Formula  Space group  Case  Functional  Remark  Result
monoclinic gallium oxide  -  interstitial arsenic, charge +5, no free-carrier scattering, 1e20 defects/cm³, averaged over directions  PBEsol (partly with r2SCAN force constants) + T-matrix and Boltzmann transport  the same calculation in r2SCAN missed its lab check on dopants that give free carriers; the defect's scattering is probably a little low; probably a little high, from the phonon mesh  lattice thermal conductivity reduction at room temperature 39 %; additional thermal resistivity at room temperature 38 m K/kW
CO adsorbed on InP(100)-(2×2), ending in P dimers with one H each  -  coverage 0.72 per nm², reacted: its C on 2 P, inserted into a surface bond, and in the surface 1 P-P bond opened  HSE06-D3//r2SCAN+rVV10  not checked against measurements; other products may be lower  reactive adsorption energy from the gas (negative if exothermic) -0.32 eV
Mo/Au(111) (single adatom, 3% biaxial compression)  -  -  r2SCAN+rVV10  not checked against measurements; the adatom is metastable, as it's lower once it enters or rearranges the surface  adatom migration barrier for hopping in the most favourable direction 0.028 eV
an extra La atom in amorphous MgSiO3  -  charge +1, mean over cells' lowest sites  r2SCAN  a learned potential made the glass  Q_B(La) 2.19 e; total magnetic moment 0.0 μB
aluminum antimonide  -  interstitial manganese  r2SCAN+rVV10 with HSE06 band edges  a lower state may be missing; the guest may have taken a host atom's site; spin-orbit coupling matters here, and is left out; less sure for a partly filled d or f shell  (+/−) transition level above the valence band 1.32 eV; (+/−) transition level below the conduction band 0.44 eV
self-trapped holes (a peroxide at charge +2) in amorphous Ga-Zn oxide (Ga:Zn = 1:5)  -  Fermi level at the conduction band minimum, against the perfect film  DD-PBE0  a learned potential made the glass; not checked against measurements, and a related check on crystals missed  SD over sites of ΔH_f at E_F = E_V, q = +2 0.42 eV
reaction Ir(MeCp)(cod)* → Ir(cod)* + (MeCp)* on Ir(111) precovered with 5.0 O per nm²  -  1.61 nm² cell, cod: 1,5-cyclooctadiene  harmonic transition-state theory on RPBE//rev-vdW-DF2  the barrier may be too high, as the path starts above the reactants' lowest state; the saddle is mainly another motion than the bond's breaking; may be too fast, as any rise to the separated fragments isn't counted; the reactant is unbound in this method, so this means little  base-10 logarithm of the forward reaction rate constant in s⁻¹ at 200 °C -6.0; base-10 logarithm of the forward reaction rate constant in s⁻¹ at 300 °C -2.6; base-10 logarithm of the forward reaction rate constant in s⁻¹ at 400 °C -0.2
the reaction CCHCHCC* → CHCHC* + C2* on Al/Cu-terminated η2-CuAl(001) (axes b < c < a)  -  -  rev-vdW-DF2  -  C–C distance at the transition state (breaking bond) 2.19 Å; TS imaginary mode frequency with a frozen slab (absolute value) 247 cm^-1; net atomic Bader charges summed over the adsorbate in the transition state -3.80 e; ZPE correction to E_a,fwd -0.09 eV
amorphous Ga-Zn oxide (Ga:Zn = 5:1)  -  Ga atom (bonded to 4 O; 1.64 Å from the defect) at an O vacancy (charge 0; the missing O was bonded to 3 Ga; nearest metals Ga at 1.6 Å, Ga at 1.6 Å, Ga at 2.9 Å, Zn at 3.7 Å and Ga at 3.7 Å)  HSE06 on r2SCAN geometries  such values missed their lab check; a learned potential made the glass  nuclear quadrupole coupling constant C_Q of ⁷¹Ga 23.1 MHz
shorted MIM capacitor with a wurtzite AlN(0001) dielectric and Cr(111) electrodes  -  8 cation planes thick, bcc Cr strained to fit the film, abrupt single-domain model  spin-polarized r2SCAN+rVV10 on geometries relaxed without spin  the same calculation in HSE06 missed its lab check; an electrode reconstructed  electron Schottky barrier height with polarization pointing away from the interface 2.24 eV; Schottky barrier for electrons Φ_Bn (P toward the contact) 2.66 eV; hole barrier Φ_h at the interface with negative bound polarization charge 2.70 eV; hole Schottky barrier height with polarization pointing toward the interface 2.28 eV
(001)-oriented polar orthorhombic Hf0.5Zr0.5O2 (space group Pca2_1) between short-circuited (110)-oriented tungsten electrodes  -  8 cation planes thick, ordered alloy, bcc W strained to fit the film, abrupt single-domain model, polarization counted from cubic fluorite, with Hf in place of all the outermost cations at its top interface, polarized toward the top interface  LDA on r2SCAN+rVV10 geometries  the same calculation in HSE06 missed its lab check  electron Schottky barrier height with polarization pointing away from the interface 1.23 eV; Schottky barrier for electrons Φ_Bn (P toward the contact) 1.64 eV; hole barrier Φ_h at the interface with negative bound polarization charge 2.77 eV; hole Schottky barrier height with polarization pointing toward the interface 2.36 eV
titanium  P63/mmc  interstitial helium atom at an I₂-type stacking fault on (0001)  r2SCAN  -  d_NN(He), lowest-energy fault site 1.963 Å; shortest bond length of He in the bulk-like region away from the fault 1.84 Å; relaxation volume far from the fault 6.8 Å^3
amorphous InZnO_x (In/Zn = 5/1)  -  O atom (neighbours Zn at 2.01 Å (which has 4 O), In at 2.09 Å (6 O), In at 2.13 Å (6 O), In at 2.35 Å (6 O)), defect-free, quenched sample 1, 1 eV broadening, energy scale calibrated to ZnO's measured peak  r2SCAN with a full core hole  such values missed their lab check; a learned potential made the glass  photon energy at which the O K-edge absorption cross section first reaches 0.25 Mb 531.91 eV; O K-edge XAS centroid (528–548 eV) 538.11 eV; energy of the 1st of 2 peaks in the oxygen K-edge X-ray absorption spectrum 533.4 eV; hν at the 2nd of 2 O K-edge absorption maxima 538.3 eV
ordered Hf0.5Zr0.5O2  Pc  yttrium–tungsten complex (Y_Zr–W_Hf), polar orthorhombic phase, Hf and Zr in alternate (001) planes, charge -1, spin 1, about C1 symmetry, nucleus: Y with 8 O at 2.18 to 3.06 Å, part of the defect, 3.74 Å from the atom with the most spin  r2SCAN on HSE06 geometries  hardly checked against measurements for such a metal; the isotropic part lacks core polarization  isotropic hyperfine constant a of yttrium-89 -0.25 MHz; axial component b of the ⁸⁹Y hyperfine tensor (where A∥ = a + 2b) -0.11 MHz
4H-silicon carbide  -  substitutional vanadium impurity at the silicon site neighboring a substitutional boron impurity at the carbon site, 4H polytype, charge -1, spin 1/2, on the quasi-cubic site of C and the quasi-cubic site of Si, about Cs symmetry, nucleus: Si with 3 C at 1.90 to 1.92 Å and 1 B at 1.92 Å, 3.21 Å from the atom with the most spin, mean of 2 alike  PBEsol on HSE06 geometries  a mean over unlike nuclei or directions; sensitive to the k-mesh  net unpaired spin inside the atomic Voronoi polyhedron 0.008 electrons
silicon  -  bromine at a substitutional site, charge +2, 1 unpaired electron, no free-carrier scattering, 1e20 defects/cm³  HSE06 (partly with r2SCAN force constants) + T-matrix and Boltzmann transport  the same calculation in r2SCAN missed its lab check on dopants that give free carriers; leaves out scattering by the defect's spin or reorientation; from a small supercell, whose images affect the defect strongly; rough, as an atom is too loosely held to be harmonic  lattice thermal conductivity κ_L at room temperature in the mass-only approximation for defect scattering 103 W/m-K; LTC at room temperature with the defect modelled solely by changes in interatomic force constants 68.9 W/m-K
amorphous Ga-Zn oxide (Ga:Zn = 1:1)  -  Zn atom (bonded to 4 O; 3.06 Å from the defect) at an O vacancy with one H 2.2 Å away (charge -1; as H on metal; the missing O was bonded to 1 Ga and 3 Zn; the metals nearest to the vacant site are Zn at 1.5 Å, Zn at 1.9 Å, Zn at 2.1 Å, Ga at 2.3 Å and Ga at 3.4 Å)  r2SCAN  such values missed their lab check; a learned potential made the glass; the structure isn't a minimum in HSE06; metals trap two of the electrons; the sign means little, as η is near 1  QCC C_Q for Zn-67 21.2 MHz; EFG tensor asymmetry 0.94
ruthenium monosilicide  Pm-3m  rhenium diffusion via vacancies, on Si's site, paired with a vacancy of Si  optB86b-vdW on r2SCAN geometries  not checked against measurements; activation energies built on it missed their lab check  barrier to long-range 3D migration 1.87 eV; peak energy of the highest impurity–vacancy exchange step, measured from the most strongly bound impurity–vacancy pair 1.87 eV
anatase titanium dioxide  I41/amd  substitutional nickel impurity at the titanium site, charge +1, spin 1/2, about Cs symmetry, nucleus: O with 1 Ni at 1.88 Å and 2 Ti at 1.96 to 1.99 Å, 2.6 Å from the atom with the most spin, mean of 2 alike  HSE06  a lower, rearranged state exists  p contribution to the site's PAW-sphere spin magnetisation 0.027 electrons
sphalerite-structure ZnO:Co (16.7 at.% of cations)  -  stress-free, one quasi-random Zn40Co8O48 cell  PBEsol  not checked against measurements; a structure has almost no gap, so the k-mesh may be too coarse; an electronic state is unsure  energy relative to the wurtzite-type (B4) structure 6.5 meV per formula unit
Sc2O3 in non-crystalline form  -  one Kr atom, at one cell's bottleneck, in a ring of 4 Sc and 4 O atoms, centred 1.62 Å from the nearest atom of the undisturbed glass, closest contact Kr to O 2.41 Å  PBE0-D3(BJ) on r2SCAN+rVV10 geometries  not checked against measurements; a learned potential made the glass; bonds of the glass change; a lower path may be missing  bottleneck energy of the easiest permeation path through the glass, relative to the permeant in vacuum 5.93 eV; activation energy for diffusion, from the most stable site to the top of the easiest path through the glass 2.97 eV
aqueous cleavage of the Ge-O bond of Ge(GeH3)(OH)2-OGeH3 (a cluster model of germanium's native oxide) by water  -  3 further explicit waters, in pure water, an alternative to the lowest path found, associative path  ωB97M-V/SMD//B3LYP-D4  this method missed its lab check  Gibbs free energy barrier at 25 °C (largest rise from the reactants or any preceding minimum) 91.8 kJ/mol
N_O defect in a-In-Ga-Zn-O with a cation ratio of In:Ga:Zn = 2:2:1  -  at an O site originally bonded to Ga at 1.85 Å, Ga at 1.86 Å, In at 2.25 Å  HSE06 (relaxed in HSE06)  a learned potential made the glass; not checked against measurements, and a related check on crystals missed; the RPA puts such levels lower in energy; one site in one model; includes a lasting rearrangement of the glass  (+/−) transition level below the conduction band 0.59 eV
α-cristobalite SiO2(101) with 4.9 single silanols per nm²  -  band of the symmetric Al-C stretch of CH3 bonded to Al (mixed with the rock of CH3 bonded to Al; the higher in wavenumber of 2 such; one mode per cell) at the reacting site after the step O-SiMe3* + Al2Me6 → O-Al2Me5* + SiMe4 (earlier: SiMe3(NMe2) binds at O-H and loses NMe2 as HNMe2), 1.6 nm² cell  r2SCAN+rVV10  the product may have lower forms  mean length of the bonds involved in the stretch 1.964 Å; Cartesian interatomic force constant along the bond 11.8 eV/Å²; contrib. of named motion to band 44 %